Calculated properties

* Ge₃Si₃N₈ [R3], neutral Ge vacancy, supercell of 28 atoms: PBE+D3 net magnetic moment of the simulation cell (spin only) 4 μ_B, maximum local spin moment 0.646 μ_B
* WMoTe₄ [P3̄m1], vanadium-on-W substitution, on 1 of 6 sublattice sites: LDA (remark: doubtful: the moment doesn't fit the electron count, so bands are partly filled on this k-mesh) net magnetic moment of the simulation cell (spin only) 0.616 μ_B, maximum local spin moment 0.342 μ_B
* Ba₃TiMoO₈ [R3m], neutral Ba vacancy (10-fold site), supercell of 26 atoms: PBE (remark: doubtful: the moment doesn't fit the electron count, so bands are partly filled on this k-mesh) net magnetic moment of the simulation cell (spin only) 0.839 μ_B, maximum local spin moment 0.276 μ_B
* GaAlN2 [Cm], neutral Ga vacancy (site 1 of 3), 36-atom cell: PBEsol net magnetic moment of the simulation cell (spin only) 3 μ_B, maximum local spin moment 0.426 μ_B